* Sc4Si3GeO14 [R-3m, no. 166]: WC (remark: doubtful: it includes the strain energy of another functional's geometry) energy relative to the composition-weighted average of Sc2Si2O7 and Sc2Ge2O7 in their Fd-3m forms 1.801 meV/atom